Calculated properties

CH<sub>3</sub>OH* → CH<sub>3</sub>O* + H* on Mo(321) already carrying 6.3 × 10¹⁴ I adatoms/cm², cell cross-section 1.11 nm^2; optB88-vdW//rev-vdW-DF2 (remark: the same calculation in rev-vdW-DF2 missed its lab check on clean surfaces' barriers; the layer rearranges into a higher form than its reference, and a lower one may exist; any barrier to entering the layer is left out); E<sub>TS</sub> relative to the gas-phase reactant: -0.25 eV
H<sub>2</sub>O(ads) → OH(ads) + H(ads) on Ru(10-15) with 1.2 nm⁻² of preadsorbed 2,3-dimethylbutadiene, 1.69 nm² cell, dmbd: 2,3-dimethylbutadiene; rev-vdW-DF2 (remark: this method missed its lab check on clean surfaces' barriers; any barrier to entering the layer is left out); E<sub>TS</sub> relative to the gas-phase reactant: -0.34 eV
the reaction Al(CH3)2Cl* → Al(CH3)2* + Cl* on Al-terminated Al3Ti(110) precovered with 15.0 F per nm², 1.4 nm² cell; optB88-vdW//rev-vdW-DF2 (remark: the same calculation in rev-vdW-DF2 missed its lab check on clean surfaces' barriers; the layer has a lower arrangement that the search missed; the surface itself rearranges; the layer rearranges into a higher form than its reference, and a lower one may exist; may include a further rebuilding of the surface; any barrier to entering the layer is left out; only an estimate, as no saddle converged); E<sub>TS</sub> relative to the gas-phase reactant: -1.33 eV
reaction H2* → 2 H* on Si-terminated C54-TiSi2(111) precovered with 17.6 H per nm², cell cross-section 1.36 nm^2; rev-vdW-DF2 (remark: this method missed its lab check on clean surfaces' barriers; the layer has a lower arrangement that the search missed; the barrier may be too high, as the path starts above the reactants' lowest state; the surface itself rearranges; the layer rearranges into a higher form than its reference, and a lower one may exist; the search may have missed a lower arrangement of the layer; may include a further rebuilding of the surface; DFT didn't follow the whole path); E<sub>TS</sub> relative to the gas-phase reactant: 0.51 eV
elementary step CH<sub>3</sub>CH<sub>2</sub>I* → C<sub>2</sub>H<sub>5</sub>* + I* on PF<sub>3</sub>-covered Ir(111) with 2.9 preadsorbed PF<sub>3</sub> per nm², cell cross-section 1.03 nm^2; r2SCAN+rVV10//rev-vdW-DF2 (remark: the same calculation in rev-vdW-DF2 missed its lab check on clean surfaces' barriers; any barrier to entering the layer is left out); E<sub>TS</sub> relative to the gas-phase reactant: -0.79 eV
reaction SiH2Cl2* → SiH2Cl* + Cl* on Si-terminated CoSi2(111) precovered with 2.7 Me-amd per nm², 1.49 nm² cell, Me-amd: N,N'-dimethylacetamidinate; r2SCAN+rVV10//rev-vdW-DF2 (remark: the same calculation in rev-vdW-DF2 missed its lab check on clean surfaces' barriers; the layer has a lower arrangement that the search missed; the barrier may be too low, as DFT didn't follow the whole path; any barrier to entering the layer is left out); E<sub>TS</sub> relative to the gas-phase reactant: -0.40 eV
the reaction Rh(acac)(cod)* → Rh(acac)* + cod* on Rh(111) precovered with 5.1 O per nm², 1.57 nm² cell, acac: acetylacetonate, cod: 1,5-cyclooctadiene; r2SCAN+rVV10//rev-vdW-DF2 (remark: the same calculation in rev-vdW-DF2 missed its lab check on clean surfaces' barriers; the barrier may be far too high, as the path may not begin at the reactant's lowest pose; any barrier to entering the layer is left out; only an estimate, as no saddle converged; the slab's lower magnetic state isn't used); E<sub>TS</sub> relative to the gas-phase reactant: -0.57 eV
the reaction AlH3(N(CH3)3)* → AlH2(N(CH3)3)* + H* on Al/Sc-terminated Al3Sc(111) precovered with 3.4 N(CH3)2 per nm², 1.16 nm² cell; rev-vdW-DF2 (remark: this method missed its lab check on clean surfaces' barriers; the layer rearranges into a higher form than its reference, and a lower one may exist); E<sub>TS</sub> relative to the gas-phase reactant: -0.43 eV
splitting of surface-bound SiH<sub>2</sub>Cl<sub>2</sub> into surface-bound SiH<sub>2</sub>Cl and Cl on the Ni/Si-terminated (111) face of NiSi already carrying 1.7 CH<sub>2</sub>CHCH<sub>2</sub> adsorbates per square nanometer, cell cross-section 1.16 nm^2; optB88-vdW//rev-vdW-DF2 (remark: the same calculation in rev-vdW-DF2 missed its lab check on clean surfaces' barriers; any barrier to entering the layer is left out; the saddle is mainly another motion than the bond's breaking); E<sub>TS</sub> relative to the gas-phase reactant: -0.36 eV
the reaction RuCl2(CO)3* → RuCl(CO)3* + Cl* on Al-terminated RuAl(100) precovered with 13.0 H per nm², 1.07 nm² cell; r2SCAN+rVV10//rev-vdW-DF2 (remark: the same calculation in rev-vdW-DF2 missed its lab check on clean surfaces' barriers; the layer rearranges into a higher form than its reference, and a lower one may exist; any barrier to entering the layer is left out); E<sub>TS</sub> relative to the gas-phase reactant: -4.78 eV
dissociation of adsorbed CH<sub>3</sub>CHCH<sub>2</sub> into CH<sub>2</sub>CHCH<sub>2</sub>* and H* on Ni-terminated δ-Ni<sub>2</sub>Si(100) (lattice parameters b < a < c) bearing 13.4 Si atoms per nm², cell cross-section 1.05 nm^2; optB88-vdW//rev-vdW-DF2 (remark: the same calculation in rev-vdW-DF2 missed its lab check on clean surfaces' barriers; the barrier may be too high, as the path starts above the reactants' lowest state; the surface itself rearranges); E<sub>TS</sub> relative to the gas-phase reactant: -0.30 eV; transition-state energy relative to that on the clean surface, both referenced to the gas phase: 0.29 eV
ligand detachment step from AlH<sub>2</sub>(hfac)* to AlH<sub>2</sub>* + hfac* at the Cu(111) surface, hfac: hexafluoroacetylacetonate; r2SCAN+rVV10//rev-vdW-DF2 (remark: the same calculation in rev-vdW-DF2 missed its lab check; DFT didn't follow the whole path); E<sub>TS</sub> relative to the gas-phase reactant: -0.20 eV
elementary step Al(CH<sub>3</sub>)<sub>2</sub>Cl* → Al(CH<sub>3</sub>)Cl* + CH<sub>3</sub>* over the Al/Co termination of CoAl(110) after deposition of 14.3 Al atoms per nm², cell cross-section 0.91 nm^2; optB88-vdW//rev-vdW-DF2 (remark: the same calculation in rev-vdW-DF2 missed its lab check on clean surfaces' barriers); E<sub>TS</sub> relative to the gas-phase reactant: -1.62 eV
splitting of surface-bound MoBr<sub>4</sub> into adsorbed MoBr<sub>3</sub> and one bromine adatom on the silicon-terminated (110) face of Mo<sub>3</sub>Si precovered with 7.4 chlorine atoms per square nanometer, cell cross-section 1.35 nm^2; rev-vdW-DF2 (remark: this method missed its lab check on clean surfaces' barriers; the layer rearranges into a higher form than its reference, and a lower one may exist; any barrier to entering the layer is left out); E<sub>TS</sub> relative to the gas-phase reactant: -0.55 eV
the reaction IrCl(CO)3* → IrCl(CO)2* + CO* on Al/Ir-terminated IrAl(110) precovered with 2.0 CH3CH(CH2)CH3 per nm², 1.02 nm² cell; RPBE//rev-vdW-DF2 (remark: further bonds break past the saddle); E<sub>TS</sub> relative to the gas-phase reactant: -1.06 eV
cleavage of Si<sub>3</sub>H<sub>8</sub>* into SiH<sub>3</sub>SiH<sub>2</sub>SiH<sub>2</sub>* and H* on CsCl-structured RuSi(110) with Ru/Si termination and 12.3 preadsorbed O per nm², cell cross-section 0.97 nm^2; RPBE//rev-vdW-DF2 (remark: the layer has a lower arrangement that the search missed; the surface itself rearranges; counts from the reactant's rearranged layer; the search may have missed a lower arrangement of the layer; may include a further rebuilding of the surface; any barrier to entering the layer is left out); E<sub>TS</sub> relative to the gas-phase reactant: 1.45 eV
reaction Al(Me-amd)(C2H5)2* → Al(Me-amd)(C2H5)* + C2H5* on Al-terminated NiAl(100), Me-amd: N,N'-dimethylacetamidinate; optB88-vdW//rev-vdW-DF2 (remark: the same calculation in rev-vdW-DF2 missed its lab check); E<sub>TS</sub> relative to the gas-phase reactant: -2.78 eV
decomposition of SiHCl<sub>3</sub>* to SiHCl<sub>2</sub>* + Cl* on Co/Si-terminated CoSi(100) preloaded with 1.9 (EtCp)/nm², cell cross-section 1.56 nm^2; RPBE//rev-vdW-DF2 (remark: any barrier to entering the layer is left out; DFT didn't follow the whole path); E<sub>TS</sub> relative to the gas-phase reactant: 0.78 eV
dissociation of adsorbed WOF<sub>4</sub> into WF<sub>4</sub>* and O* on Si-terminated WSi<sub>2</sub>(112) (tetragonal phase) bearing 3.2 N(CH<sub>3</sub>)<sub>2</sub> per nm², cell cross-section 1.24 nm^2; optB88-vdW//rev-vdW-DF2 (remark: the same calculation in rev-vdW-DF2 missed its lab check on clean surfaces' barriers; the barrier may be too high, as the path starts above the reactants' lowest state; the surface itself rearranges; a lower path, on which other bonds change too, may exist; any barrier to entering the layer is left out; only an estimate, as no saddle converged; further bonds break past the saddle); E<sub>TS</sub> relative to the gas-phase reactant: -0.08 eV
AlH(CH<sub>3</sub>)<sub>2</sub>* → AlH(CH<sub>3</sub>)* + CH<sub>3</sub>* on Br-precovered, Al-terminated Al<sub>3</sub>Ta(110) (7.2 Br/nm²), cell cross-section 1.4 nm^2; r2SCAN+rVV10//rev-vdW-DF2 (remark: the same calculation in rev-vdW-DF2 missed its lab check on clean surfaces' barriers; the layer has a lower arrangement that the search missed; the surface itself rearranges; counts from the reactant's rearranged layer; the top may be too high, as its layer is in a higher form than the reactant's; may include a further rebuilding of the surface; any barrier to entering the layer is left out); E<sub>TS</sub> relative to the gas-phase reactant: -0.81 eV
the reaction Si2Cl6* → SiCl2SiCl3* + Cl* on Si-terminated tetragonal MoSi2(112) precovered with 16.9 Si per nm², 1.24 nm² cell; r2SCAN+rVV10//rev-vdW-DF2 (remark: the same calculation in rev-vdW-DF2 missed its lab check on clean surfaces' barriers; the layer has a lower arrangement that the search missed; the surface itself rearranges; counts from the reactant's rearranged layer; DFT didn't follow the whole path); E<sub>TS</sub> relative to the gas-phase reactant: -0.43 eV